[LAK] Ti2NbCN2 in No. 156, neutral C-site vacancy, 24-atom cell: density of states N(E) averaged over approximately EF ± 0.4 eV = 0.419 states/eV per atom
[PBE] LiCa2Tl in No. 225, substitutional Zn impurity at the Tl site, 1 in 8: density of states N(E) averaged over approximately EF ± 0.4 eV = 0.572 states/eV per atom